We ran r2SCAN meta-GGA on an H atom (neighbours Ga at 1.67 Å (which has 3 O), Ga at 1.72 Å (3 O); nearest O at 2.69 and 2.78 Å) at an O vacancy holding one H (charge +1; as H on metal; the missing O was bonded to 2 Ga and 1 Zn; nearest metals Ga at 2.0 Å, Ga at 2.0 Å, Zn at 2.9 Å, Ga at 3.2 Å and Ga at 3.3 Å) in amorphous In-Ga-Zn oxide (In:Ga:Zn = 1:3:2) (remark: such values missed their lab check, which had only other elements; a learned potential made the glass) and found that its C_Q(²H) is 0.062 MHz and its quadrupolar asymmetry parameter η_Q is 0.60.